NbMoN2(11-20) surface in #187, film thickness 7.3 Å
functional: PBEsol
E_surf: 2.0 J/m²

HfTiN(100) surface in #31, film thickness 6.3 Å
functional: PBE
E_surf: 2.4 J/m²

HfZrN2(100) surface in #59, film thickness 6.3 Å
functional: PBEsol
E_surf: 2.8 J/m²

Ti2Ga(10-10) surface in #194, film thickness 11.6 Å
functional: PBE
remark: doubtful: it includes the strain energy of another functional's geometry
E_surf: 2.1 J/m²